Simulation summary

formula	space group	case	theory	remark	result
HfZrO4	Pc, No. 7	Ta_Hf–La_Hf, ordered alloy, lowest-energy configuration for each charge state	DD-r2SCAN	the supercell may bias an open shell's anisotropy; not checked against measurements	lowest principal value of the elastic dipole (positive if it expands the crystal) (charge -1, Fermi level at the valence band top) 14.1 eV; middle principal value of the elastic dipole (positive if it expands the crystal) (charge -1, Fermi level at the valence band top) 19.5 eV; highest principal value of the elastic dipole (positive if it expands the crystal) (charge -1, Fermi level at the valence band top) 24.4 eV
Si(110) with a full monolayer of H, one bound to each top Si atom	-	O atom (in C5H3F6O2; bonded to C, and to Si of the surface; accepting an H bond from O) of reacted hexafluoroacetylacetone (enol) (turned into C5H3F6O2 (with H from the slab, on Si)), at a coverage of 0.80/nm²	PBEsol ΔSCF on r2SCAN+rVV10 geometries	its lab check passed, but had no case like this; other products may be lower	core-level O 1s binding energy (from the vacuum level of the adsorbate-free surface, calibrated to one measured line) 536.89 eV
molecular O2 interstitial defect in amorphous GaZnO (Ga/Zn = 1/1)	-	-	HSE06 (relaxed in HSE06)	a learned potential made the glass; not checked against measurements; it may sooner change its charge at most sites; a lower hop is often missed; one hop doesn't show how mobile it is	standard deviation over sites beside voids of the lowest single-hop barrier (charge 0, O2 moves to another place) 0.50 eV
wurtzite Al0.75Sc0.25N with substitutional Ca (4.17% of cations) and substitutional O (4.17% of anions)	-	no applied stress, one quasirandom Al34Sc12Ca2N46O2 supercell, single-domain homogeneous reversal by way of the h-BN-type structure	PBEsol	not checked against measurements	switching barrier 90.2 meV per formula unit; energy of the reversed state relative to the start, with the dopants left in place 11.3 meV per formula unit; spontaneous polarization (half the charge switched along c) 109.4 μC/cm²
rhombohedral Sb2Te3	R-3m, No. 166	Ar_i defect, using elemental reference phases for the atomic chemical potentials	r2SCAN+rVV10 with HSE06 band edges	an unsure finite-size correction; a lower state may be missing; not converged with the cell's size; not checked against measurements	formation energy with Fermi level in mid gap 2.05 eV; most stable charge with Fermi level in mid gap 0.00 e
A-type La2O3	-	H_i–Vac_O, charge +1, at a 6-fold site of O, D3d symmetry, local vibrational mode: the highest of 2	RPBE at r2SCAN's lattice	the H fills the vacancy	harmonic wavenumber (70-site cell, one k-point) 762 cm-1
grain boundary diffusion of Mg along the Σ3(112)[1-10] symmetric tilt boundary of fcc Cu	-	-	RPBE	the same calculation in r2SCAN missed its lab check	migration barrier of the pair of substitutional Mg and a vacancy on Cu sites (along [1-10]) 0.47 eV; migration barrier of the pair of substitutional Mg and a vacancy on Cu sites (along [11-1]) 0.89 eV; migration barrier of the Mg interstitial or interstitialcy (along [1-10]) 0.64 eV; migration barrier of the Mg interstitial or interstitialcy (along [11-1]) 0.85 eV
low quartz (SiO2)	-	Na_i–C_O, charge 0, spin 1/2, about C1 symmetry, nucleus: O with 2 Si at 1.60 Å, 2.79 Å from the atom with the most spin	r2SCAN on HSE06 geometries	in a test radical the isotropic part was over 25% off the all-electron value	isotropic ¹⁷O hyperfine coupling a -5.09 MHz; axial ¹⁷O hyperfine coupling b (A∥ = a + 2b) -3.78 MHz
SiO2 on the polar faces of 4H-SiC	-	C dangling bond (backed by three Si) with added NH2 (charge +1; spin moment 1 μB; 0.6 Å into the amorphous SiO2 from the interface at the C face (000-1) of 4H-SiC; nearest its centre are N at 0.1 Å, H at 1.0 Å and H at 1.1 Å) in a stack	PBEsol on HSE06 geometries	atoms' shifts narrowly missed their lab check; one small model of the interface	initial-state Si 2p binding-energy shift caused by the defect (one atom 3.9 Å from the defect's centre) 0.50 eV; initial-state C 1s binding-energy shift caused by the defect (one atom 4.2 Å from the defect's centre) 0.46 eV
HCHO* → HCO* + H* on EtCp-precovered Rh(111) (1.9 EtCp/nm²)	-	surface cell area 1.57 nm²	harmonic transition-state theory on r2SCAN+rVV10//rev-vdW-DF2	the same calculation in rev-vdW-DF2 missed its lab check on clean surfaces' barriers; the slab's lower magnetic state isn't used	log10 of the forward rate constant in s⁻¹ (200 °C) 13.0; log10 of the forward rate constant in s⁻¹ (300 °C) 13.1; log10 of the forward rate constant in s⁻¹ (400 °C) 13.1; log10 of the backward rate constant in s⁻¹ (300 °C, per site at unit coverages) 5.8
the reaction CHCHCHCHCH* → CHCHCH* + C2H2* on Co/Si-terminated CoSi2(110)	-	-	r2SCAN+rVV10//rev-vdW-DF2	not checked against measurements	reaction energy (each species adsorbed separately) -1.28 eV
AlN	-	Vac_N–Be_Al, charge -1, spin 1/2, about Cs symmetry, nucleus: N with 4 Al at 1.87 to 1.92 Å, 3.66 Å from the atom with the most spin, mean of 2 alike	HSE06	-	principal ¹⁴N hyperfine value (smallest in size) 2.90 MHz; principal ¹⁴N hyperfine value (middle in size) 2.93 MHz; principal ¹⁴N hyperfine value (largest in size) 4.53 MHz; core-polarization part of the isotropic ¹⁴N hyperfine coupling -0.28 MHz
amorphous InGaZnO_x (In/Ga/Zn molar ratio 1/1/4)	-	O atom (bonded to 1 Ga and 3 Zn at 1.84 to 2.09 Å), quenched sample no. 6, free of defects	r2SCAN with semicore states	such values missed their lab check; a learned potential made the glass	quadrupole coupling C_Q of ¹⁷O -1.86 MHz
hexagonal NbN	P-6m2, No. 187	Au dissolved, rich limits from the elemental reference phases or the onset of spontaneous vacancy formation, neglecting secondary compound phases	optB86b-vdW on r2SCAN geometries	not checked against measurements	equilibrium activation energy of diffusion as an interstitial, from its most stable site (Nb-rich) 9.79 eV; equilibrium activation energy of diffusion as an interstitial, from its most stable site (N-rich) 12.46 eV
low-density a-InGaZnO4 model with ρ = 4.75 g·cm⁻³	-	In atom (neighbours O at 1.99, 2.15, 2.16 and 2.26 Å; H at 1.84 Å; nearest metal Ga at 3.01 Å; 1.84 Å from the defect) at an O vacancy holding one H (charge 0; as H on metal; the missing O was bonded to 2 In and 1 Zn; nearest metals In at 2.1 Å, Zn at 2.5 Å, In at 2.5 Å, Zn at 2.6 Å and Zn at 3.7 Å)	LAK on r2SCAN geometries	a learned potential made the glass; this form is never the stable one in HSE06	net s spin on the atom (in its PAW sphere) 0.004 electrons; net p spin on the atom (in its PAW sphere) 0.004 electrons; net d spin on the atom (in its PAW sphere) 0.002 electrons
gaseous AuCl(NH3)	-	name: amminechlorogold	binary-encounter-Bethe (BEB) theory on Hartree-Fock orbitals with an ωB97M-V threshold	not checked against measurements	total electron-impact ionization cross section at 10 eV 0.273 Å²; total electron-impact ionization cross section at 12 eV 1.17 Å²